| formula | space group | method | effective mass of electrons [m0] |
|---|---|---|---|
| C4H11NO4 | Pca21 | r²SCAN+rVV10 | 6.70 |
| Mg2TlNaCl8 | P2/m, monoclinic | r2SCAN meta-GGA | 0.85 |
| RhCuS2 | R-3m, rhombohedral | r2SCAN meta-GGA | 0.36 |
| LiSrLaO3 | Pnma | r2SCAN meta-GGA | 1.20 |
| RbKSrH4 | I4mm | r²SCAN+rVV10 | 0.94 |
| MoAlO4 | Cmmm, orthorhombic | r²SCAN+U | 3.70 |
| RbClF6 | R-3, rhombohedral | r2SCAN meta-GGA | 7.30 |
| CrFe3Ca4O10 | P2_1/c, monoclinic | r²SCAN+U | 20.00 |
| Bi2AcLi2Cs | P-3m1, trigonal | r²SCAN+rVV10 | 0.50 |
| V4LiOF11 | P1, triclinic | r²SCAN+U | 8.50 |
| PtNiSc2Sb2 | Pm, monoclinic | r2SCAN meta-GGA | 1.00 |
| TaLaCa2O6 | R-3, rhombohedral | r2SCAN meta-GGA | 0.86 |
| CZTS | P-42m, tetragonal | r2SCAN meta-GGA | 0.32 |
| cupromolybdite (Mo2Cu3O9) | - | r2SCAN meta-GGA | 24.00 |
| ZnCoGeO4 | Cmcm | r²SCAN+U | 0.31 |
| C9H12BrNO3S | P-1, triclinic | r²SCAN+rVV10 | 8.50 |
| C9H21CuIN3 | P-1, triclinic | r²SCAN+rVV10 | 2.20 |
| K3ReO2C4N4 | P-1, triclinic | r2SCAN meta-GGA | 12.00 |
| barium molybdate | I4_1/amd, tetragonal | r2SCAN meta-GGA | 1.20 |
| N2H8Mo4O13 | P-1, triclinic | r²SCAN+rVV10 | 13.00 |
| RbLi6NbO6 | R-3m | r2SCAN meta-GGA | 5.40 |
| HfRb2TeS2 | Cmcm, orthorhombic | r²SCAN+rVV10 | 0.70 |
| Mg2TeS | P3m1 | r²SCAN+rVV10 | 0.27 |
| InCdNaCl6 | P-31c, trigonal | r²SCAN+rVV10 | 0.52 |